Computed values

r2SCAN run on MgRhH (I4/mmm) finished: atomic volume = 11.0 Å³ per atom
r2SCAN+rVV10 run on ordered Mg₀.₅Cd₁.₅F₃ (#155) finished: atomic volume = 15.6 Å³ per atom
r2SCAN run on Li₂MoO₄ (dilithium molybdate) (#82) finished: ion-clamped dielectric constant = 2.79, frequency of the softest optical mode at the Brillouin-zone center = 196 cm^-1, highest optical phonon frequency for q → 0 including the nonanalytic term = 924 cm^-1
r2SCAN run on TiMo₂Sn (#139) finished: ρ = 8.78 g cm⁻³, E_compound − E_competing phases = 322 meV atom⁻¹, atomization energy per atom = 4.67 eV/atom, total density of states (TDOS) at EF = 1.16 per eV per atom
r2SCAN+rVV10 run on Pt₂TiS₆ (#162) finished: formation energy from the elements = -0.76 eV/atom
r2SCAN run on Sn₂SbCl (#166) finished: atomic volume = 30.1 Å³ per atom
r2SCAN run on RbVTeO₆ (#4) finished: formation energy from the elements = -1.87 eV/atom
HSE06 run on Mg₂SiO₄ (magnesium orthosilicate) (#36) finished: net magnetization = 0.00 μB/atom
r2SCAN+rVV10 run on ScInSe₂ (#166) finished: computed min. direct gap = 0.87 eV
r2SCAN run on KOCN (potassium cyanate) (#46) finished: highest zone-centre vibrational wavenumber excluding the longitudinal-optical (LO) shift = 2212 cm^-1, frequency of the most intense Raman mode in the 120–400 cm⁻¹ range = 135 cm^-1, dS/dΩ of the strongest Raman line within 120–400 cm⁻¹ = 51.6 10⁻⁹ per cm and steradian, total Raman dS/dΩ (non-LO modes, 120–400 cm⁻¹) = 220.4 10⁻⁹ per cm and steradian, integrated intensity of the strongest Raman peak between 120 and 400 cm⁻¹ relative to the whole spectrum = 16 %
HSE06 run on Rb2BaHgSb2 (Pmc21) finished: computed min. direct gap = 0.24 eV
r2SCAN run on RbClF₂ (#166) finished: formation energy from the elements = -1.81 eV/atom
r2SCAN run on PdAs (#225) finished: solar absorptance of a flat surface = 14 %, negative of the ratio of the real to the imaginary part of the permittivity at 532 nm = 3.78, R at 532 nm = 88 %, luminous transmittance in daylight (10 nm film) = 39 %, polarised reflectance contrast ΔR at 532 nm = 0 points
r2SCAN+rVV10 run on BaZnSb₂ (#11) finished: negative of the ratio of the real to the imaginary part of the permittivity at 1550 nm = 0.00, R at 1550 nm = 45 %, luminous transmittance in daylight (10 nm film) = 38 %, polarised reflectance contrast ΔR at 1550 nm = 35 points
r2SCAN run on LiAuGa (#216) finished: net magnetization = 0.00 μB/atom
r2SCAN+rVV10 run on RaPbBr₄ (#123) finished: atomic volume = 36.3 Å³ per atom
PBEsol run on Zr₂CSb (#194) finished: atomic volume = 17.5 Å³ per atom
HSE06 run on Ba₂NiTiO₆ (#164) finished: computed Eg = 3.11 eV
r2SCAN run on Yb₃HgPbH₂ (#107) finished: atomic volume = 20.2 Å³ per atom
HSE06 run on Cs₃AgO (#194) finished: computed min. direct gap = 2.22 eV, ρ = 3.93 g cm⁻³, E_compound − E_competing phases = 19 meV atom⁻¹
r2SCAN+rVV10 run on La₃CuCl₃ (#221) finished: atomic volume = 29.1 Å³ per atom
r2SCAN+rVV10 run on ordered Cs₀.₅K₀.₅SnF₃ (#146) finished: atomic volume = 20.8 Å³ per atom
r2SCAN, from the optical spectrum run on Ca₂Pt₂Ge (#15) finished: plasma frequency of the Drude term = 3.59 eV
HSE06 run on LiSiBO₄ (#82) finished: net magnetization = 0.00 μB/atom
HSE06 run on BiAlO₃ (#63) finished: computed Eg = 3.63 eV
r2SCAN run on CsB(OH)₄ (#85), spin polarisation off finished: computed Eg = 5.84 eV
r2SCAN run on Cu₂In₃ (#164) finished: atomic volume = 19.2 Å³ per atom
r2SCAN run on Y₄NiCu₃Si₄ (#25) finished: net magnetization = 0.00 μB/atom
LDA run on ThCr2Si2-type ScCo₂Si₂ finished: formation energy from the elements = -0.90 eV/atom
r2SCAN+rVV10 run on Be₃Ti₂N₄ (#187) finished: computed Eg = 0.00 eV
r2SCAN run on Sc₃Mg₂In (#164) finished: formation energy from the elements = -0.25 eV/atom
r2SCAN run on NbP (niobium phosphide) (#225) finished: ρ = 6.33 g cm⁻³, atomization energy per atom = 5.61 eV/atom, total density of states (TDOS) at EF = 0.698 per eV per atom; vs experiment: NbP (tetragonal, I41md): density 6.54 g/cm³ (theoretical density)